Computed values

With HSE06 ΔSCF on r2SCAN+rVV10 geometries, we obtain for an Al atom (in C6H19AlHfN3O2; bonded to 2 O, and to 2 O of the surface) of the adsorbed product of the step Al-O-H* + Hf(NMe2)4 → Al-O-Hf(NMe2)3* + HNMe2 (earlier: AlMe3 monomer binds at O-H and loses Me as CH4, then H2O replaces the grafted group's Me with OH, releasing CH4 (twice)) on α-cristobalite SiO$_{2}$(101) slab with single (Q3) silanols at a coverage of 4.9 nm⁻² (at a coverage of 0.61/nm²) (remark: not checked against measurements; the product may have lower forms) a core-level shift (CLS) of Al 2p3/2 relative to aluminum coordinated to 3 C in the free AlMe3 molecule of 0.69 eV.

Calculations on sphalerite-type AlN with Zn and Mo occupying 12.5% and 4.17% of the cation sublattice, respectively (fully relaxed Al$_{40}$Zn$_{6}$Mo$_{2}$N$_{48}$ supercell, one special quasi-random structure) with LDA (remark: not checked against measurements) yield an energy relative to the wurtzite-type (B4) structure of 23.5 meV per formula unit.